First-principles data

[r²SCAN molecular dynamics] surface obtained by adding 5.1 S atoms per nm² to bare Mo(100), recoil ejection of S from the surface, kick along the outward normal to the S atom, which has 5 S-Mo bonds to the surface and is outermost, 0.79 nm² cell at 0 K, one trajectory after a recoil of 7.471 eV: magnetic moment within the S's atomic spheres (at 96.02 fs) = 0.92 μB
[HSE06 on r²SCAN+rVV10 geometries] wurtzite AlN with Zn on 8.33% of the cation sites and Hf on 8.33% of the cation sites, (0001) film at -3% biaxial strain, one quasi-random Al40Zn4Hf4N48 cell, uniform polarization reversal through the layered hexagonal structure: calculated band gap (at the transition state) = 3.40 eV
[r²SCAN+rVV10] clean strained Si(001)-(2×1), ε∥ = +1.5%, reaction SiH2Cl2(g) → SiHCl2* + H* (dissociative adsorption) at the two atoms of one dimer (bare Si and bare Si), 2.44 nm² cell (remark: not checked against measurements): adsorption energy before reaction (negative if bound) = -0.51 eV
[HSE06 (relaxed in HSE06)] oxygen vacancy in amorphous indium–silicon oxide (In:Si atomic ratio 14:1) (remark: a learned potential made the glass; not checked against measurements; the RPA puts such levels lower in energy; leaves out sites that trap nothing; some of its traps are shallow in r2SCAN, and may ionise in a larger cell): standard deviation over sites of the transition level (+2/0) = 0.48 eV, standard deviation over sites of the transition level (+2/0, after any downhill hop at each charge) = 0.33 eV, standard deviation over sites of the transition level (+2/0, with both charges kept at one site) = 0.31 eV
[DFT (r2SCAN)] Pca2₁ Hf0.5Zr0.5O2 with 3.12% Sr on cation sites, compensated by vacancies on 1.56% of O sites, (001) film at -2% biaxial strain, one quasi-random Zr16Hf15SrO63 cell, lowest unconstrained path found for polarization reversal in 32 formula units (remark: not checked against measurements): switching barrier = 29.4 meV per formula unit
[rev-vdW-DF2] clean RuAl(110) surface, ordered monolayer of the amine C18H39N (R-NH2 → RNH2*, R = octadecyl), 3.19 molecules per nm², 2 per cell (remark: this kind of calculation missed its lab check; r2SCAN+rVV10's magnetism here may be an artefact): monolayer thickness (from the uncoated surface's top atom to the molecules', not counting H) = 14.6 Å
[r²SCAN on r²SCAN+rVV10 geometries] bare β-Si3N4(10-10), surface N atom (bonded to 3 Si; 2.0 Å below the adsorbate-free surface's top heavy atom; N-Si 1.75 to 1.77 Å) beside intact adsorbed aniline, coverage 0.76 per nm² (remark: at best metastable, as a reacted form is lower; a bond of the surface opens): Bader charge of N (ground state) = -2.31 e, Bader charge of N (with the core hole, counting its charge) = -1.75 e
[r²SCAN+rVV10] a-MgSiO3, reaction Mg-O + NH3 → Mg-NH2 + H-O of one molecule with one Mg-O bond, at one 2.19 Å bond picked as typical, with the attacked Mg bonded to 6 O, and the leaving O to 1 Si and 3 Mg at angles of 90°, 90° and 99° to the bond, before the molecule comes (remark: a learned potential made the glass): Bader charge of the attacked Mg = 1.73 e, Bader charge of the leaving O = -1.65 e
[BEEF-vdW on rev-vdW-DF2 geometries] bare AlN(10-10), ordered monolayer of the amine C8H19N (R-NH2 → RNH2*, R = octyl), 4.32 molecules per nm², 2 per cell (remark: not checked against measurements; protons moved, so the layer isn't quite the equation's product): reaction energy per molecule (from the uncoated surface and the gas, negative if favourable) = -2.70 eV
[ωB97M-V/SMD//B3LYP-D4] aqueous cleavage of the Si-O bond of Si(C(CH3)3)(CH3)2-OSiH3 (a cluster model of a silylated oxide or low-k film) by water, 3 further explicit waters, in pure water, direct path with no adduct (remark: this method missed its lab check): Gibbs energy of the reactant complex relative to the separated reactants (25 °C) = 18.2 kJ/mol, Gibbs energy of the transition state relative to the separated reactants (Si-O forms, Si-O breaks and 4 H transfers, 25 °C) = 159.5 kJ/mol, Gibbs energy of the product complex relative to the separated reactants (25 °C) = 28.3 kJ/mol
[DFT (PBEsol)] cubic NiAl [Pm-3m, No. 221], random substitution of nickel by ruthenium, 2.8 per 100 lattice sites, or 6% of the Ni sites: density of states at the Fermi level = 0.43 states/(eV atom)
[r²SCAN ΔSCF on HSE06 geometries] pseudomorphic Si0.5Ge0.5 layer on the Si(001) substrate, Ge atom (bonded to 2 Si at 2.40 to 2.55 Å and 1 Ge at 2.46 Å; 2.0 Å from the defect's centre; 6.3 Å into the Si0.5Ge0.5 from the interface) at a Ge vacancy (charge 0; 4.9 Å into the Si0.5Ge0.5 from the interface) in a stack (remark: atoms' shifts narrowly missed their lab check; one small model of the interface): core-level Ge 2p binding-energy shift (relative to the mean line inside the Si0.5Ge0.5 without the defect) = -0.17 eV
[HSE06-D3//r²SCAN+rVV10] SiHMe3 adsorbed on GaN(0001), with OH on three in four of the top Ga atoms and H2O on the rest, coverage 0.95 per nm², intact (remark: not checked against measurements; the slab has an unscreened polarization field; the surface is metastable, as it has a lower form): adsorption energy (negative if bound) = -0.40 eV
[DFT (PBEsol)] orthorhombic HfSi2 [Cmcm, No. 63], C49 structure, axes c < a < b, in tension along [010], other stresses relaxed: true tensile stress (at 25% tensile strain) = 18.5 GPa
[r²SCAN+rVV10] individual Ta adatom on Au(111) at +3% (tensile) in-plane biaxial strain (remark: a lower site may have been missed; the adatom is metastable, as it's lower once it enters or rearranges the surface): energy change on exchange with a surface atom = -2.128 eV
[RPBE//r²SCAN+rVV10] hydroxylated monoclinic ZrO2(-111), with 4.5 bridging OH per nm², reaction O-H* + Si2Cl6 → O-Si(SiCl3)Cl2* + HCl (first ligand exchange; SiCl3 = trichlorosilyl), 1.33 nm² cell (remark: not checked against measurements): reaction energy (from the separated reactants to the separated products) = 0.32 eV, reaction energy (from the separated reactants to the separated products, at the best site found) = 0.54 eV
[rev-vdW-DF2] pristine Ru(0001), band of the Si-H stretch of SiH bonded to three Ru (one mode per cell) at the reacting site after the step SiH3(NiPr2) → SiH3* + NiPr2*, 1.0 nm² cell (remark: such values missed their lab check in r2SCAN+rVV10; the product may have lower forms): harmonic wavenumber = 2105 cm-1
[HSE06 on r²SCAN geometries] amorphous Ga-Zn-O with Ga:Zn = 5:1, O atom (bonded to 2 Ga and 1 Zn; 3.70 Å from the defect) at interstitial H (charge -1; as a hydroxyl; nearest metals Ga at 2.4 Å, Zn at 2.5 Å, Zn at 2.5 Å, Ga at 2.6 Å and Ga at 2.7 Å) (remark: such values missed their lab check; a learned potential made the glass; metals trap two of the electrons; includes a lasting rearrangement of the glass): quadrupole coupling C_Q of ¹⁷O = 5.31 MHz
[r²SCAN+rVV10] α-cristobalite SiO2(101) surface with 4.9 single silanol groups per nm², band of the bend of OH bonded to Si (mixed with the Si-O stretch of OH bonded to Si; motion of the slab's own bonds; 3 modes per cell) at the reacting site after the step O-SiMe3* + HfCl4 → O-HfCl3* + SiMe3Cl (earlier: SiMe3(NMe2) binds at O-H and loses NMe2 as HNMe2), 1.6 nm² cell (remark: not checked against measurements; the product may have lower forms; less sure, as it couples to atoms that were held): infrared intensity (per cell, field normal to the surface) = 170 km/mol
[HSE06 on r²SCAN+rVV10 geometries] antipolar orthorhombic (Pbca) HfO2 with Be on 3.12% of the cation sites and compensating vacancies on 1.56% of the O sites, clamped to the polar phase's (001) plane at -2% biaxial strain, in its own lowest orientation, one quasi-random Hf31BeO63 cell (remark: not checked against measurements): calculated band gap (counting any defect levels) = 5.35 eV
[DFT (PBEsol)] rs-ZnO with 16.7 cation% Mn, stress-free, one quasi-random Zn40Mn8O48 cell (remark: not checked against measurements): lattice constant a = 4.289 Å
[r²SCAN-D4//rev-vdW-DF2] solid Cr(C7H5F3)(CO)3 (C7H5F3 has SMILES FC(F)(F)c1ccccc1), molecular crystal, space group P21/c, 4 formula units per primitive cell (remark: the same calculation in rev-vdW-DF2 missed its lab check on differences between like compounds; melting and decomposition are ignored; this method overstates metal-organics' vapor pressures, on average over tenfold; a free molecule wasn't fully relaxed; a very soft mode may overstate the entropy and pressure): log10 of the vapor pressure in Pa (25 °C) = 0.2, log10 of the vapor pressure in Pa (75 °C) = 2.5, log10 of the vapor pressure in Pa (125 °C) = 4.3, sublimation temperature at a vapor pressure of 1 Torr = 338 K
[PBEsol on r²SCAN geometries] cubic HfN [Fm-3m, No. 225], Sb dissolved, rich limits set by the pure elements or spontaneous vacancies, ignoring other compounds (remark: not checked against measurements): equilibrium activation energy of diffusion as an interstitial, from its most stable site (Hf-rich) = 9.50 eV, equilibrium activation energy of diffusion as an interstitial, from its most stable site (N-rich) = 11.37 eV
[LC-ωPBE-D3(BJ)/SMD//B3LYP-D4 with no outer waters] aqueous conversion of [La(C2H7O7P2)(H2O)7]²⁺ (capped square antiprismatic, singlet, ligand bound by 2 phosphoryl O, protonated at alcohol O and phosphoryl O ×3) to [La(C2H7O7P2)(H2O)8]²⁺ (capped square antiprismatic, singlet, ligand bound by 1 phosphoryl O, protonated at alcohol O and phosphoryl O ×3), balanced by liquid water; ligand, in any protonation state: 1-hydroxyethane-1,1-diphosphonate (remark: not checked against measurements): standard Gibbs energy change at 25 °C = 22.8 kJ/mol
[HSE06 on r²SCAN geometries] amorphous indium gallium zinc oxide with an atomic ratio of In:Ga:Zn = 4:1:1, O atom (bonded to 1 In and 2 Zn; 3.76 Å from the defect) at an O vacancy holding one H (charge +1; as H on metal; the missing O was bonded to 3 In and 1 Zn; nearest metals In at 2.2 Å, In at 2.3 Å, Zn at 2.5 Å, In at 2.6 Å and Ga at 3.3 Å) (remark: such values missed their lab check; a learned potential made the glass): quadrupole coupling C_Q of ¹⁷O = 4.91 MHz
[optB88-vdW//rev-vdW-DF2] an adlayer of Me-amd on Al/Cu-terminated θ-CuAl2(101), 1.41 nm² cell, Me-amd: N,N'-dimethylacetamidinate (remark: not checked against measurements): mean formation energy per adsorbate (0.7 per nm², against CH4(g), NH3(g) and H2(g)) = 2.67 eV, mean formation energy per adsorbate (1.4 per nm², against CH4(g), NH3(g) and H2(g)) = 2.61 eV, mean formation energy per adsorbate (4.3 per nm², against CH4(g), NH3(g) and H2(g)) = 3.33 eV
[PBE0-D3(BJ)//ωB97X-D3(BJ)] gas-phase reaction HfCp2Cl2 + Si(NH2)4 → Hf(NHSi(NH2)3)Cp2Cl + HCl, second reactant: a molecular model of an amino group; surface modeled: silicon nitride (remark: not checked against measurements): reaction enthalpy at 298 K = 82.9 kJ/mol
[HSE06 ΔSCF on r²SCAN+rVV10 geometries] anatase TiO2(001) hydroxylated to 4.7 terminal OH groups/nm², N atom (bonded to 2 C and Hf; one of 2 alike) of intact adsorbed HfCp(NMe2)3, coverage 0.78 per nm² (remark: not checked against measurements; the real surface's full reconstruction is left out; at best metastable, as a reacted form is lower): core-level N 1s binding-energy shift (relative to N bonded to 2 C and Hf in gaseous HfCp(NMe2)3, a mean over 3 such atoms) = 0.11 eV
[LAK on r²SCAN geometries] amorphous indium gallium zinc oxide with an atomic ratio of In:Ga:Zn = 1:3:6, O atom (bonded to 3 Zn; 3.17 Å from the defect) at interstitial H (charge +1; as a hydroxyl; nearest metals Ga at 2.5 Å, Zn at 2.6 Å, In at 3.0 Å, Zn at 3.0 Å and Zn at 3.1 Å) (remark: such values missed their lab check; a learned potential made the glass; the sign means little, as η is near 1): quadrupole coupling C_Q of ¹⁷O = 1.84 MHz
[r²SCAN ΔSCF] zinc-blende GaP, Cd substitutional on Ga paired with an O substitutional on P (CdGa–OP), charge -2, atom: O with 2 Ga at 1.87 Å and 1 Cd at 2.32 Å, part of the defect (remark: such values missed their lab check; one k-point can split like atoms by about 0.3 eV): core-level O 1s binding-energy shift (relative to O on P's site at charge +1) = -2.11 eV, initial-state part of the O 1s shift (relative to O on P's site at charge +1) = -2.27 eV, final-state (screening) part of the O 1s shift (relative to O on P's site at charge +1) = 0.16 eV
[DFT (LDA)] HfO2 in the tetragonal P42/nmc structure with Na replacing 6.25% of the cations, charge-balanced by vacancies on 4.69% of the O sites, stress-free, one quasi-random Hf30Na2O61 cell (remark: not checked against measurements; the tetragonal cell is distorted, and is tetragonal only on average): shortest edge of the pseudocubic cell = 5.030 Å, middle edge of the pseudocubic cell = 5.040 Å, longest edge of the pseudocubic cell = 5.066 Å
[RPBE//rev-vdW-DF2] Si3H8* dissociation to SiH3SiH2SiH2* + H* on the Ru/Si termination of CsCl-type RuSi(110), Si-precovered at 14.4 nm⁻², 0.97 nm² cell (remark: the surface itself rearranges): reverse activation barrier from the separately adsorbed products = 1.23 eV